Computed values

1. YCuOSe (P4/nmm), at 7.5 GPa: GGA-PBEsol εs 16
2. Al2NP (Pmc21), -3% uniaxial strain along [010]: SevenNet-l3i5+D3(BJ) (machine-learned potential) average volume per atom 14 Å³/atom